Computed values

Compound; Symmetry; Functional; Result
tetragonal TaMn3Rh4; P4/mmm; DFT (r2SCAN); "(ρλ)_max (worst transport axis) 52.1 ×10⁻¹⁶ Ω m²; current spin polarization 44 %"
Nb4Pd3Se12; C2/m; r²SCAN+rVV10; (ρλ)_max (worst transport axis) 450 ×10⁻¹⁶ Ω m²
tetragonal Y2Ni3PdP4; P-4m2; DFT (r2SCAN); (ρλ)_max (worst transport axis) 37.6 ×10⁻¹⁶ Ω m²
tetragonal HfZr2Ni2; P4/mbm; DFT (r2SCAN); (ρλ)_max (worst transport axis) 24.6 ×10⁻¹⁶ Ω m²
tetragonal Ba2CuOsO6; I4/mmm; r²SCAN+U; "(ρλ)_max (worst transport axis) 44.1 ×10⁻¹⁶ Ω m²; current spin polarization 30 %"
tetragonal Mn3Pd12Pt; P4/mmm; DFT (r2SCAN); "(ρλ)_max (worst transport axis) 13.2 ×10⁻¹⁶ Ω m²; current spin polarization 42 %"
orthorhombic MgCu14Ga; Amm2; DFT (r2SCAN); (ρλ)_max (worst transport axis) 9.94 ×10⁻¹⁶ Ω m²
rhombohedral CuGa12Al6; R-3; DFT (r2SCAN); (ρλ)_max (worst transport axis) 14.0 ×10⁻¹⁶ Ω m²